DFT results

compound & symmetry & functional & remark & result \\
\hline
La$_2$H$_2$ICl$_3$ & P3m1, No. 156 & r2SCAN+rVV10 & - & formation energy -2.00 eV/atom \\
AcAlTeO$_6$ & P$\bar{3}$1c, No. 163 & r²SCAN & - & distance to the next valence band 0.00 eV \\
NaCr(CO$_3$)(SO$_4$) & P2$_1$, No. 4 & r2SCAN+U & - & mean electron effective mass 3.20 m_e \\
Cs$_2$AlP$_3$O$_{10}$ & P2$_1$/c, No. 14 & r²SCAN & - & electrons per atom (filled shells, Cs 5p) 6.0; band centre from the valence band top (filled shells, Cs 5p) -6.21 eV; electrons per atom (filled shells, Al 3p) 0.8; band centre from the valence band top (filled shells, Al 3p) -5.80 eV; electrons per atom (filled shells, P 3p) 1.1; band centre from the valence band top (filled shells, P 3p) -5.71 eV \\
Ca$_2$Ir$_2$Ge$_2$B & C2/m, No. 12 & r²SCAN & - & permittivity at 633 nm (ε1) 5.4; permittivity at 633 nm (ε2) 11 \\
Ti2Ru5B4 & Pbam & r²SCAN & - & absorption of a small sphere in water (400 to 700 nm) 6.9 μm²/μm³; absorption of a small sphere in water (700 to 1350 nm) 2.9 μm²/μm³ \\
CsCo$_2$SbBr$_8$ & R$\bar{3}$, No. 148 & HSE & - & sizes of the largest moments within atomic spheres (Co) 2.58 μB \\
Sr$_4$RhAg$_2$ & C2/m, No. 12 & r²SCAN & - & interband ε2 (0.5 eV) 48; interband ε2 (0.75 eV) 32; interband ε2 (1 eV) 25; interband ε2 (1.25 eV) 22; interband ε2 (1.5 eV) 15; interband ε2 (2 eV) 9.9 \\
Ba$_2$CaAlSn$_2$ & Ibam, No. 72 & r²SCAN & - & absorption of a small sphere in water (400 to 700 nm) 13 μm²/μm³; absorption of a small sphere in water (700 to 1350 nm) 4.9 μm²/μm³ \\
Fe$_4$Rh$_2$Pd$_3$ & P$\bar{3}$m1, No. 164 & r²SCAN & - & interband ε2 (3 eV) 18; interband ε2 (5 eV) 6.3 \\
MnGeF$_4$ & C2/c, No. 15 & r2SCAN+U & - & energy above hull 160 meV/atom; density 4.12 g/cm³ \\
Sm3GaO6 & Cmc21 & r²SCAN & 4f levels left out & gap slope with pressure 22.8 meV/GPa; calculated gap slope with log volume -3.28 eV; calculated least direct gap slope with log volume -3.83 eV; hydrostatic bulk modulus 144 GPa \\